First-principles data

Compound & Space group & Method & Total-energy difference E − E_P63mc [meV/atom] \\
\hline
3C-SiC & F-43m & DFT-r2SCAN & -0.63 \\